First-principles data

Formula  Space group  Case  Theory  Remark  Result
ZrTa₅C₆(010)  Cmmm  20.1 Å film  r2SCAN meta-GGA  -  surface energy 1.67 J/m²
Nb₂VO₆  P4₂/mnm  Vac(Nb)× defect, 36-atom cell, from the pure elements  GGA-PBEsol  not the ground state  formation energy 3.47 eV
L12 Fe₃Pt  Pm-3m  Re(Fe) defect, 1 in 24  GGA-PBEsol  doubtful  density of states within about 0.4 eV of the Fermi level 1.234 states/eV per atom; spin polarisation near the Fermi level -17.34 %; net spin moment of the cell 57.11 μB; largest spin moment on one atom 2.622 μB
Pb3CdSeTe3  Amm2  (010) surface, 13.2 Å film  HISS  doubtful: the cell's symmetry or starting geometry may have kept it from a lower structure  electron affinity 4.43 eV